DFT results

PET-OMAD-S (machine-learned potential) predicts that ScGa3Al2P6 in C222 has an enthalpy of formation of -0.50 eV atom⁻¹. r2SCAN predicts that CaZnPtGe₂ in I4̄m2 has an enthalpy of formation of -0.61 eV atom⁻¹. r2SCAN gives Mg₆Zn₂Se₅STe₂ in Fmm2 an enthalpy of formation of -1.23 eV atom⁻¹. HSE06 gives K₄Li₂AsSb in Amm2 an enthalpy of formation of -0.53 eV atom⁻¹.